We ran PBEsol (partly with r2SCAN force constants) + T-matrix and Boltzmann transport on a vacancy on Si's site in 4H-SiC in P63mc (4H polytype, quasi-cubic (k) Si site, charge +2, no free-carrier scattering, 1e20 defects/cm³, averaged over directions) (remark: the same calculation in r2SCAN missed its lab check on dopants that give free carriers; the defect's scattering is probably a little low; the change in the bonds probably reaches beyond the atoms calculated; rough, as its electronic state depends on the k-points; a lower structure may have been missed; this charge state may not be the stable one; sensitive to a small gap between the defect's levels) and found that its drop in κ_lat at T = 300 K is 69 % and its 300 K thermal resistivity rise due to defects is 5.3 m K/kW. We ran HSE06 (partly with r2SCAN force constants) + T-matrix and Boltzmann transport on the Y_{B} defect in zinc blende boron monoarsenide (uncharged, Y shifted off its lattice site, akin to an interstitial next to a vacancy, 1E20 defects per cm³) (remark: the same calculation in r2SCAN missed its lab check; from a small supercell, whose images affect the defect strongly) and found that its drop in κ_lat at T = 300 K is 94 % and its 300 K thermal resistivity rise due to defects is 9.6 m K/kW. When the P_{B} defect in boron nitride in F-43m (charge state 0, 1×10²⁰ defects per cm³) is calculated with r2SCAN + T-matrix and Boltzmann transport (remark: this method missed its lab check), the drop in κ_lat at T = 300 K is 55 % and the 300 K thermal resistivity rise due to defects is 1.5 m K/kW. We ran r2SCAN + T-matrix and Boltzmann transport on the B_{N} defect in gallium mononitride (q = +4, B relaxed into a vacancy–B_i-like complex, phonon–electron scattering omitted, n_def = 1 × 10^20 cm^-3, directional avg.) (remark: this method missed its lab check on dopants that give free carriers; the defect's scattering is probably a little low; rough, as a distortion around the defect is nearly unstable) and found that its drop in κ_lat at T = 300 K is 78 % and its 300 K thermal resistivity rise due to defects is 15 m K/kW. When H on O's site in wurtzite BeO in P63mc (charge +1, no free-carrier scattering, 1e20 defects/cm³, averaged over directions) is calculated with HSE06 (partly with r2SCAN force constants) + T-matrix and Boltzmann transport (remark: the same calculation in r2SCAN missed its lab check on dopants that give free carriers; the defect's scattering is probably a little low), the drop in κ_lat at T = 300 K is 47 % and the 300 K thermal resistivity rise due to defects is 2.3 m K/kW. When P on O's site in bixbyite In2O3 in Ia-3 (charge +1, P relaxed off the site, no free-carrier scattering, 1e20 defects/cm³) is calculated with HSE06 (partly with r2SCAN force constants) + T-matrix and Boltzmann transport (remark: the same calculation in r2SCAN missed its lab check on dopants that give free carriers; the defect's scattering is probably a little low), the drop in κ_lat at T = 300 K is 20 % and the 300 K thermal resistivity rise due to defects is 20 m K/kW. When F on P's site in zinc-blende AlP in F-43m (neutral, F relaxed off the site, like an interstitial beside a vacancy, 1e20 defects/cm³) is calculated with r2SCAN + T-matrix and Boltzmann transport (remark: this method missed its lab check), the drop in κ_lat at T = 300 K is 59 % and the 300 K thermal resistivity rise due to defects is 14 m K/kW. We ran PBEsol (partly with r2SCAN force constants) + T-matrix and Boltzmann transport on a vanadium dopant on a Zn site in zinc monoxide (defects of charge +3 at 1×10²⁰ cm⁻³, no scattering by free electrons or holes, mean over crystal directions) (remark: the same calculation in r2SCAN missed its lab check on dopants that give free carriers; the defect's scattering is probably a little low) and found that its drop in κ_lat at T = 300 K is 45 % and its 300 K thermal resistivity rise due to defects is 18 m K/kW. We ran r2SCAN + T-matrix and Boltzmann transport on the Ta_{Al} defect in aluminium nitride (defects of charge +2 at 1×10²⁰ cm⁻³, no scattering by free electrons or holes, mean over crystal directions) (remark: this method missed its lab check on dopants that give free carriers; the defect's scattering is probably a little low) and found that its drop in κ_lat at T = 300 K is 70 % and its 300 K thermal resistivity rise due to defects is 6.7 m K/kW. When the I_{As} defect in gallium monoarsenide (1E20 defects/cc, defect charge +2, free-carrier scattering off) is calculated with r2SCAN + T-matrix and Boltzmann transport (remark: this method missed its lab check on dopants that give free carriers; the defect's scattering is probably a little low), the drop in κ_lat at T = 300 K is 45 % and the 300 K thermal resistivity rise due to defects is 19 m K/kW. We ran r2SCAN + T-matrix and Boltzmann transport on the W_{Si} defect in zinc blende GeSi in F-43m (1×10²⁰ neutral defects per cm³, each with 2 unpaired electrons, host modeled as ordered) (remark: this method missed its lab check; leaves out scattering by the defect's spin or reorientation; the real, disordered material conducts heat much less well) and found that its drop in κ_lat at T = 300 K is 72 % and its 300 K thermal resistivity rise due to defects is 20 m K/kW. When Al on Hf's site in monoclinic HfO2 in P21/c (charge -1, no free-carrier scattering, 1e20 defects/cm³, averaged over directions) is calculated with PBEsol (partly with r2SCAN force constants) + T-matrix and Boltzmann transport (remark: the same calculation in r2SCAN missed its lab check on dopants that give free carriers; the defect's scattering is probably a little low; the host's anharmonic force constants fit less well than usual), the drop in κ_lat at T = 300 K is 15 % and the 300 K thermal resistivity rise due to defects is 13 m K/kW.